First-principles data

[r²SCAN+rVV10] C (P6/mmm): real part of the dielectric constant at a wavelength of 633 nm = 4.4, imaginary part of the relative permittivity at 633 nm = 5.4
[r2SCAN] IrNbP (P-62m): real part of the dielectric constant at a wavelength of 633 nm = 9.9, imaginary part of the relative permittivity at 633 nm = 30
[r2SCAN] Sc5Si2As (I4/mcm): main component Vzz of the EFG tensor at Si = 2.78 ×10²¹ V/m², quadrupole asymmetry parameter for silicon = 0.42, main component Vzz of the EFG tensor at As = 3.49 ×10²¹ V/m², quadrupole asymmetry parameter for arsenic = 0.00, absolute value of the nuclear quadrupole coupling constant of arsenic = 26.2 MHz, highest pure quadrupole resonance frequency of arsenic = 13.1 MHz
[r2SCAN] Dy3SnC (Pm-3m): unscreened Drude plasma energy = 3.28 eV, energy of the lowest-lying plasmon = 0.67 eV, interband transition threshold = 0.66 eV, width of the transparency window above the plasmon = 0.00 eV, αs (opaque sample) = 55 %, visible light transmittance of a 10 nm film = 29 %
[r2SCAN] Zn2Ga6Al (R3): minimum Zn–Zn interatomic distance = 2.52 Å, minimum zinc–aluminum bond distance d_min = 2.54 Å, minimum zinc–gallium bond distance d_min = 2.61 Å
[r²SCAN+rVV10 shifted to the HSE06 gap] Pa2O3Br4 (C2/m): lowest photon energy with direct absorption coefficient α_dir ≥ 1 μm⁻¹ = 3.18 eV, theoretical absorption onset relative to the band gap = 0.03 eV, lowest photon energy with direct absorption coefficient α_dir ≥ 10 μm⁻¹ = 3.43 eV, coefficient of direct absorption for 589 nm light = 0.00 per μm, maximum theoretical PV efficiency for a 0.5-micrometer-thick absorber (direct absorption only) = 2.9 %
[r2SCAN] Ba2Pd6Sb (C2/m): ħω_p = 3.41 eV, root-mean-square Fermi velocity = 4.00 ×10⁵ m/s, ρ0λ product = 18.8 ×10⁻¹⁶ Ω m², minimum plasma frequency = 2.82 eV, ħω_p (max) = 4.29 eV, product of resistivity and electron mean free path along the most favourable axis = 12.3 ×10⁻¹⁶ Ω m²
[r2SCAN] Zr8Te2S (C2/m): reflectivity for light of wavelength 450 nm = 51 %, reflectivity for light of wavelength 550 nm = 53 %, reflectivity for light of wavelength 633 nm = 53 %, reflectivity for light of wavelength 650 nm = 53 %
[r²SCAN+rVV10] HgAgSI (Pmma): CBM effective mass = 0.30 mₑ
[r2SCAN] Pd2GeO6 (Pnnm): minimum germanium–oxygen bond distance d_min = 1.89 Å, minimum palladium–oxygen bond distance d_min = 1.99 Å
[r2SCAN] Zn4Ni15Ta (P4/mmm): main component Vzz of the EFG tensor at Ta = 0.65 ×10²¹ V/m², quadrupole asymmetry parameter for tantalum = 0.00, absolute value of the nuclear quadrupole coupling constant of tantalum = 49.8 MHz, highest pure quadrupole resonance frequency of tantalum = 10.7 MHz
[r2SCAN] Rb2H5B (Imm2): average QTAIM charge of Rb = 0.83 e, average QTAIM charge of B = 1.80 e, average QTAIM charge of H = -0.69 e